Simulation summary

ZnCu2O4 (space group No. 141) by PET-OMat-S (machine-learned potential) => volume per atom 11.6 A^3/atom
BaSrZnBi2 (space group Cmc21) by r2SCAN meta-GGA => ΔHf -0.89 eV atom⁻¹
CH2ClI (space group No. 33), -0.5% biaxial strain parallel to (001) by r2SCAN meta-GGA => directional harmonic mean hole mass ⟨1/mh*⟩⁻¹ 2.653 m_0
AlIn5N3Sb3 (space group No. 156) by r2SCAN+rVV10 => density of states within about 0.4 eV of the Fermi energy 0.295 states/eV per atom
Al3Au3Zr2Sc (space group No. 38), +2% biaxial strain parallel to (001), zero out-of-plane strain by r2SCAN meta-GGA => density of states within about 0.2 eV of the Fermi energy 0.402 states/eV per atom, E_strain 13.57 meV per atom, average in-plane stress (σxx + σyy)/2 (tensile > 0) 5.542 GPa
C6H6N2O2Te (space group No. 2) by r2SCAN+D3(BJ) => unit-cell parameter a 4.894 angstrom, b-axis length 6.180 angstrom, c 13.06 angstrom, crystallographic density Dx 2.274 g/cm³, mean NN distance 1.184 angstrom, minimum distance from O to its nearest neighbors 0.991 angstrom
Ag2YMg (space group No. 123) by HSE06 hybrid DFT => density of states within about 0.2 eV of the Fermi energy 0.517 states/eV per atom, Fermi-surface average of vF 6.029 10⁵ m/s
B2 cobalt monosilicide, +0.5% axial strain in the [111] direction by OFR2 => density of states within about 0.2 eV of the Fermi energy 0.784 states/eV per atom, Fermi-surface average of vF 2.324 10⁵ m/s, spin polarization around the Fermi energy -67.14 %, highest spin moment of any atom 0.701 μB, E_strain 0.141 meV per atom, axial stress under uniaxial loading (tensile positive) 1.183 GPa
Ni5PdPtMn (space group No. 123) by PET-OMat-S (machine-learned potential) => elastic stiffness constant C44 113.2 GPa, VRH Poisson's ratio 0.307, longitudinal sound speed in the polycrystalline material 5.134 km s⁻¹, vt (polycrystal) 2.710 km s⁻¹, elastic Debye temperature θD 390.7 K
Cu4AgBa2Sb3 (space group No. 115) by r2SCAN meta-GGA => ΔHf -0.49 eV atom⁻¹
CoTa15 (space group No. 65) by DFT (PBEsol) => density of states within about 0.4 eV of the Fermi energy 1.145 states/eV per atom, shear modulus (VRH average) 61.76 GPa, Young's modulus (Voigt–Reuss–Hill average) 168.6 GPa, VRH Poisson's ratio 0.365, longitudinal sound speed in the polycrystalline material 4.166 km s⁻¹, vt (polycrystal) 1.920 km s⁻¹
lanthanum bismuthide (space group No. 123), under 4.5 GPa pressure by TM => density of states within about 0.2 eV of the Fermi energy 0.483 states/eV per atom
Rb3KI4 (space group No. 65) by r2SCAN meta-GGA => bulk elastic modulus 11 GPa
HgB2C8N8 (space group P-3m1), at 0.5 GPa by HLE16 => effective mass of electrons 1.56 m_0
Ir8Re (space group No. 139) by HSE06 hybrid DFT => volume per atom 14.0 A^3/atom
RuHf3Pb4O12 (space group No. 123) by r2SCAN meta-GGA => volume per atom 13.6 A^3/atom